First-principles data

We ran DFT-r2SCAN on La₃Ir₃Zn₂ in No. 63 and found that its average QTAIM atomic volume of La is 22.4 Å^3, its average QTAIM atomic volume of Ir is 26.4 Å^3 and its average QTAIM atomic volume of Zn is 14.9 Å^3.
We ran DFT-r2SCAN on Sc₁₂Pt₆Bi in No. 204 and found that its average QTAIM atomic volume of Sc is 14.7 Å^3, its average QTAIM atomic volume of Pt is 31.2 Å^3 and its average QTAIM atomic volume of Bi is 43.5 Å^3.
When Sr5Ti4MoO15 in Cmmm is calculated with r2SCAN+U, the average QTAIM atomic volume of Sr is 15.7 Å^3, the average QTAIM atomic volume of Ti is 6.6 Å^3, the average QTAIM atomic volume of Mo is 9.8 Å^3 and the average QTAIM atomic volume of O is 12.6 Å^3.
When KFeUSe₃ in No. 63 is calculated with r2SCAN+rVV10, the average QTAIM atomic volume of K is 21.0 Å^3, the average QTAIM atomic volume of Fe is 14.2 Å^3, the average QTAIM atomic volume of U is 20.7 Å^3 and the average QTAIM atomic volume of Se is 34.0 Å^3.
We ran DFT-r2SCAN on Pt2Zn4GaAl in P-6m2 and found that its average QTAIM atomic volume of Pt is 24.7 Å^3, its average QTAIM atomic volume of Zn is 13.4 Å^3, its average QTAIM atomic volume of Ga is 14.0 Å^3 and its average QTAIM atomic volume of Al is 7.3 Å^3.
We ran DFT-r2SCAN on Y₂AuGa₃ in No. 69 and found that its average QTAIM atomic volume of Y is 16.1 Å^3, its average QTAIM atomic volume of Au is 27.8 Å^3 and its average QTAIM atomic volume of Ga is 21.6 Å^3.
We ran r2SCAN+rVV10 on K₂LiTaSe₄ in No. 70 and found that its average QTAIM atomic volume of K is 23.3 Å^3, its average QTAIM atomic volume of Li is 3.7 Å^3, its average QTAIM atomic volume of Ta is 16.1 Å^3 and its average QTAIM atomic volume of Se is 43.0 Å^3.
We ran r2SCAN+rVV10 on Rb3DySc2Se6 in C2/m and found that its average QTAIM atomic volume of Rb is 27.4 Å^3, its average QTAIM atomic volume of Dy is 16.4 Å^3, its average QTAIM atomic volume of Sc is 11.1 Å^3 and its average QTAIM atomic volume of Se is 36.0 Å^3.